First-principles data

When 6R-calcium digermanide in R-3m is calculated with rev-vdW-DF2, the theoretical density is 4.38 g cm⁻³, the E_hull (compound itself excluded from the hull) is -44 meV per atom and the N(E_F) is 0.12 per eV per atom.
We ran r2SCAN+rVV10 on TlGeBr2Cl in Cm and found that its theoretical density is 4.86 g cm⁻³, its E_hull (compound itself excluded from the hull) is 46 meV per atom and its cohesive energy is 2.96 eV atom⁻¹.
When YCu5Al7 in Imm2 is calculated with r²SCAN, the theoretical density is 5.21 g cm⁻³, the E_hull (compound itself excluded from the hull) is -12 meV per atom, the cohesive energy is 4.13 eV atom⁻¹ and the N(E_F) is 0.23 per eV per atom.
When MgInSbTe in P3m1 is calculated with r2SCAN+rVV10, the theoretical density is 5.18 g cm⁻³ and the cohesive energy is 2.91 eV atom⁻¹.
We ran r2SCAN+rVV10 on RbAg3TeSe in C2/m and found that its theoretical density is 6.56 g cm⁻³, its E_hull (compound itself excluded from the hull) is -14 meV per atom and its cohesive energy is 3.08 eV atom⁻¹.
When NaNbWO6 in R3 is calculated with r²SCAN, the theoretical density is 5.72 g cm⁻³, the E_hull (compound itself excluded from the hull) is 18 meV per atom and the cohesive energy is 6.16 eV atom⁻¹.
When LaCu2Si2 in I4/mmm is calculated with r²SCAN, the theoretical density is 6.23 g cm⁻³, the E_hull (compound itself excluded from the hull) is 168 meV per atom, the cohesive energy is 4.66 eV atom⁻¹ and the N(E_F) is 0.40 per eV per atom.
When Nb2Ni3S8 in Pbam is calculated with r²SCAN, the theoretical density is 4.17 g cm⁻³, the E_hull (compound itself excluded from the hull) is -30 meV per atom and the cohesive energy is 4.74 eV atom⁻¹.
We ran LDA on La4Yb in R-3m and found that its theoretical density is 7.65 g cm⁻³ and its N(E_F) is 1.68 per eV per atom.
When CdZnGeSe4 in I-4 is calculated with r2SCAN+rVV10, the theoretical density is 5.36 g cm⁻³, the E_hull (compound itself excluded from the hull) is 20 meV per atom and the cohesive energy is 3.11 eV atom⁻¹.
We ran r2SCAN+rVV10 on Pd2AsSe3 in P21 and found that its theoretical density is 7.44 g cm⁻³, its E_hull (compound itself excluded from the hull) is 17 meV per atom, its cohesive energy is 3.69 eV atom⁻¹ and its N(E_F) is 0.46 per eV per atom.
When CsZnI3 in P-1 is calculated with r²SCAN, the theoretical density is 4.09 g cm⁻³, the E_hull (compound itself excluded from the hull) is 9 meV per atom and the cohesive energy is 2.35 eV atom⁻¹.
When indium antimonide (InSb) is calculated with r2SCAN+rVV10, the theoretical density is 5.67 g cm⁻³, the E_hull (compound itself excluded from the hull) is -183 meV per atom and the cohesive energy is 2.92 eV atom⁻¹. Experimentally, InSb (F-43m) has a density of 5780 kg/m³ (zincblende, 298 K) and a cohesive energy of 2.78 eV per atom (enthalpy of atomisation).
When La2CCl in P6_3/mmc is calculated with r²SCAN, the theoretical density is 5.68 g cm⁻³, the E_hull (compound itself excluded from the hull) is 6 meV per atom, the cohesive energy is 5.45 eV atom⁻¹ and the N(E_F) is 0.43 per eV per atom.
We ran r2SCAN+rVV10 on AgSrO2 in P4/mmm and found that its theoretical density is 6.47 g cm⁻³, its E_hull (compound itself excluded from the hull) is -10 meV per atom, its cohesive energy is 4.42 eV atom⁻¹ and its N(E_F) is 0.15 per eV per atom.
When LuRhH3 in Pm-3m is calculated with GGA-PBE, the theoretical density is 9.82 g cm⁻³, the E_hull (compound itself excluded from the hull) is -31 meV per atom, the cohesive energy is 3.83 eV atom⁻¹ and the N(E_F) is 0.28 per eV per atom.
When Y3Tl5 in Cmcm is calculated with r2SCAN+rVV10, the theoretical density is 10.21 g cm⁻³, the E_hull (compound itself excluded from the hull) is -18 meV per atom, the cohesive energy is 3.55 eV atom⁻¹ and the N(E_F) is 0.48 per eV per atom.
We ran r2SCAN+rVV10 on AgAlSnS4 in I-4 and found that its theoretical density is 3.88 g cm⁻³, its E_hull (compound itself excluded from the hull) is 42 meV per atom and its cohesive energy is 3.94 eV atom⁻¹.
When SrCu2O3 in Cmmm is calculated with vdW-DF-cx, the theoretical density is 5.56 g cm⁻³ and the E_hull (compound itself excluded from the hull) is 26 meV per atom.
We ran r2SCAN+U on LiFe2NbO6 in R3 and found that its theoretical density is 4.84 g cm⁻³ and its E_hull (compound itself excluded from the hull) is 60 meV per atom.
When Tc2Os7C in P6_3/mmc is calculated with r²SCAN, the theoretical density is 19.33 g cm⁻³, the E_hull (compound itself excluded from the hull) is 165 meV per atom, the cohesive energy is 7.60 eV atom⁻¹ and the N(E_F) is 0.61 per eV per atom.
We ran r2SCAN+rVV10 on YNi3Be2 in P6/mmm and found that its theoretical density is 6.49 g cm⁻³, its E_hull (compound itself excluded from the hull) is -21 meV per atom, its cohesive energy is 4.92 eV atom⁻¹ and its N(E_F) is 0.44 per eV per atom.
We ran r²SCAN on Cs2TeO3 in P-3 and found that its theoretical density is 4.58 g cm⁻³, its E_hull (compound itself excluded from the hull) is -122 meV per atom and its cohesive energy is 3.64 eV atom⁻¹.
We ran GGA-PBE on Ba2SnBi2 in Imm2 and found that its theoretical density is 6.93 g cm⁻³, its E_hull (compound itself excluded from the hull) is 32 meV per atom, its cohesive energy is 3.12 eV atom⁻¹ and its N(E_F) is 0.47 per eV per atom.
We ran r2SCAN+rVV10 on CrSI in F-43m and found that its theoretical density is 4.57 g cm⁻³, its E_hull (compound itself excluded from the hull) is 64 meV per atom and its cohesive energy is 3.57 eV atom⁻¹.
When ScCuBe4 in P6_222 is calculated with r²SCAN, the theoretical density is 3.63 g cm⁻³, the E_hull (compound itself excluded from the hull) is 6 meV per atom, the cohesive energy is 4.07 eV atom⁻¹ and the N(E_F) is 0.31 per eV per atom.
We ran r²SCAN on CsCaPd2H4 in P4/mmm and found that its theoretical density is 5.54 g cm⁻³, its E_hull (compound itself excluded from the hull) is 32 meV per atom, its cohesive energy is 3.00 eV atom⁻¹ and its N(E_F) is 0.16 per eV per atom.
We ran rev-vdW-DF2 on KCdTl in P4/nmm and found that its theoretical density is 5.74 g cm⁻³ and its N(E_F) is 0.702 per eV per atom.
When SbAsO3 in P2_1/c is calculated with r2SCAN+rVV10, the theoretical density is 4.83 g cm⁻³, the E_hull (compound itself excluded from the hull) is 42 meV per atom and the cohesive energy is 4.23 eV atom⁻¹.
When Ti3TlN in Pm-3m is calculated with r2SCAN+rVV10, the theoretical density is 8.15 g cm⁻³, the cohesive energy is 5.29 eV atom⁻¹ and the N(E_F) is 0.455 per eV per atom.
When KTaTe2 in P21/m is calculated with r2SCAN+rVV10, the theoretical density is 7.10 g cm⁻³, the E_hull (compound itself excluded from the hull) is 88 meV per atom, the cohesive energy is 4.23 eV atom⁻¹ and the N(E_F) is 0.22 per eV per atom.
When Bi3SbBrCl3 in C2/m is calculated with r2SCAN+rVV10, the theoretical density is 6.15 g cm⁻³ and the cohesive energy is 2.70 eV atom⁻¹.